With HSE06, we obtain for K2Sm2PaSe6 (C2/m) (remark: 4f levels left out) a computed band gap E_g of 2.03 eV.
Calculations on Y6BeBr10 (P-1) with HSE06 yield a computed band gap E_g of 0.00 eV.
Calculations on NbPtGa (F-43m) with HSE06 yield a computed band gap E_g of 1.07 eV.
Calculations on Pd4AuBi2 (C2/m) with r2SCAN yield a computed band gap E_g of 0.00 eV.